Ru5VZr4 (No. 123)
functional: r2SCAN meta-GGA
Zr 4d contribution to N(E_F) in states per eV per Zr atom: 0.24
V 3d contribution to N(E_F) in states per eV per V atom: 0.78
Ru 4d contribution to N(E_F) in states per eV per Ru atom: 0.28

AlNi2Si (No. 123)
functional: r2SCAN meta-GGA
unsigned quadrupole coupling constant (QCC) of Al: 0.950 MHz
frequency of the uppermost Al NQR line: 0.285 MHz
EFG tensor eigenvalue V_zz for Si: -0.32 ×10²¹ V/m²
quadrupole asymmetry parameter for silicon: 0.00